When Cd2Zn8Se7STe2 (C2) is calculated with SevenNet-l3i5 (machine-learned potential), the max. Γ phonon freq. (computed cell) is 269.0 cm^-1 and the energy of mixing ΔE_mix (reference states: CdZn4Se4Te and CdZn4S4Te, both in space group Imm2) is 2.397 meV/atom.

When Li2UF8 (I4/mmm) is calculated with HSE06 hybrid DFT, the max. Γ phonon freq. (computed cell) is 611.5 cm^-1.

When Y2NbVSe8 (I-4) is calculated with DFT (PBEsol), the max. Γ phonon freq. (computed cell) is 336.0 cm^-1.

We ran PET-OMat-S (machine-learned potential) on NaCu4Se2S2 (P3m1) and found that its max. Γ phonon freq. (computed cell) is 323.8 cm^-1.

We ran PET-OMat-S (machine-learned potential) on Pt4Ti3PdSi2Ge2 (I4mm) and found that its max. Γ phonon freq. (computed cell) is 400.0 cm^-1 and its energy of mixing ΔE_mix (reference states: Pt2Pd2SiGe and Pt2Ti2SiGe, both in space group P4mm) is 28.74 meV/atom.

When BaSrZn2O4 (Amm2) is calculated with DFT (PBEsol), the max. Γ phonon freq. (computed cell) is 636.4 cm^-1.

When CuNiAl3 (Cmcm) is calculated with MACE-MPA-0 (machine-learned potential), the max. Γ phonon freq. (computed cell) is 334.8 cm^-1.

When Mg6STe4Se (C2) is calculated with PET-OMat-S (machine-learned potential), the max. Γ phonon freq. (computed cell) is 297.6 cm^-1.